Calculated properties

DFT (r2SCAN) run on TaNb4TiC3 in Cm finished: mean Ti-site bond distance (CN = 3) = 2.145 Å
DFT (r2SCAN) run on LuTi3C3 in Cc finished: mean Ti-site bond distance (CN = 3) = 2.121 Å